* In3AlSb2Te6 (C2/m): HSEsol mixing energy relative to InSbTe2 and InAlTe2 in the R-3m structure 11.13 meV per atom